Computed values

rock-salt PbTe [Fm-3m]
functional: DFT-r2SCAN
calculated largest E_g near the Fermi energy: 1.095 eV
calculated highest occupied to lowest unoccupied eigenvalue gap: 1.095 eV
measured: band gap 0.32 eV (rock salt, 300 K)

Ge₃C₅ [#215], Si_Ge, 1/24 substitution
functional: DFT (LDA)
calculated largest E_g near the Fermi energy: 1.224 eV
calculated highest occupied to lowest unoccupied eigenvalue gap: 1.224 eV

beta-silicon carbide
functional: PBE+D2
calculated largest E_g near the Fermi energy: 1.367 eV
calculated highest occupied to lowest unoccupied eigenvalue gap: 1.367 eV
measured: band gap 2.4 eV (3C, 300 K)

CdZnW2O8 [P2]
functional: LAK
calculated largest E_g near the Fermi energy: 3.523 eV
calculated highest occupied to lowest unoccupied eigenvalue gap: 3.523 eV